{"compound": "homogeneous gas-phase protolytic reaction between Sc(OH)Br₂ and H₂O producing Sc(OH)₂Br and HBr", "method": "ωB97X-D3(BJ)", "Sc-O distance (new bond, first product) [Å]": 1.85, "MBO of the newly formed Sc–O bond in product 1": 0.98, "net atomic charge of Sc in the first product by Hirshfeld partitioning [e]": 0.78, "new H–Br bond length in the second product [Å]": 1.42, "H-Br Mayer BO (bond formed, product 2)": 0.99}